| Crystal | Space group | Case | Theory | Remark | ΔE_sub [eV] |
|---|---|---|---|---|---|
| tetragonal germanium dioxide | - | Pt(Ge), on 1 of 8 sublattice sites | PBEsol | - | 3.64 |
| Au2 Mg3 Zn1 | P4/mmm | Pt(Au), on 1 of 16 sublattice sites | r2SCAN+SOC | doubtful: it includes the strain energy of another functional's geometry | -0.51 |
| In1 S2 Y4 | P2₁/m | Ge(In), on 1 of 4 sublattice sites | r2SCAN-L | doubtful: it includes the strain energy of another functional's geometry | -0.56 |
| Na1 O4 Pt3 | Pm-3n | C(O), on 1 of 16 sublattice sites | vdW-DF-cx | doubtful: it includes the strain energy of another functional's geometry | 2.71 |